DFT results

Crystal & Case & Functional & Remark & Reaction energy with each species adsorbed separately [eV] \\
\hline
Si$_{2}$H$_{6}$* → SiH$_{3}$SiH$_{2}$* + H* step on Ni-terminated δ-Ni$_{2}$Si(100), indexed with b < a < c, at an Si precoverage of 13.4 nm⁻² & 1.05 nm² of surface per periodic cell & optB88-vdW//rev-vdW-DF2 & not checked against measurements; the surface itself rearranges & -1.27 \\
dissociation of adsorbed HCHO into adsorbed HCO and H on PF$_{3}$-precovered Mo(110) (3.6 PF$_{3}$ per nm²) & 1.12 nm² of surface per periodic cell & rev-vdW-DF2 & not checked against measurements & -0.41 \\